{"compound": "OH-terminated α-cristobalite SiO2(101) with 4.9 single Si-OH groups per nm²", "system": "band of the Si-O stretch of OH bonded to Si (mixed with the bend of OH bonded to Si; motion of the slab's own bonds; 5 modes per cell) at the reacting site before the step O-H* + Hf(MeCp)2Me(OMe) → O-Hf(MeCp)2(OMe)* + CH4, simulation cell of 1.6 nm²", "method": "rev-vdW-DF2", "remark": "not checked against measurements", "per-cell infrared absorption intensity for light polarized normal to the surface [km/mol]": 320}